r2SCAN molecular dynamics predicts that one impact of a neutral 50 eV Ar atom on 1L-MoS₂ (75° off-normal incidence, aimed along a line 1.18 Å from one top-layer S atom and 0.63 Å from another, substrate temperature 0 K, depths relative to the highest substrate atom, negative above it) (remark: one trajectory, not a mean) has a depth of the projectile (at 25.9 fs) of -2.64 Å, a depth of the projectile (at 30.1 fs) of -2.48 Å, a depth of the projectile (at 55.6 fs) of -1.76 Å, a depth of the projectile (at 61.7 fs) of -1.71 Å, a depth of the projectile (at 73.4 fs) of -1.89 Å and a depth of the projectile (at 95.6 fs) of -2.69 Å.